Task: estimate the r2SCAN result for Sc on Hf's site next to interstitial Cu in monoclinic HfO2 [P21/c] (charge 0).
Answer: q$_{Bader}$(O) averaged over 3 atoms 1.8 Å from the defect center -1.32 e, Bader charge of one O atom 2.3 Å from the defect center -1.35 e, net Bader charge of one oxygen atom located 2.9 Å from the center of the defect, for the lower-valued of 2 kinds of site there -1.35 e, q$_{Bader}$(O) at 2.9 Å from the defect centre (mean of 2 atoms, higher-valued of 2 distinct sets there) -1.29 e, Bader charge of one O atom 3.0 Å from the defect center -1.30 e and Bader charge of one Hf atom 3.0 Å from the defect center 2.65 e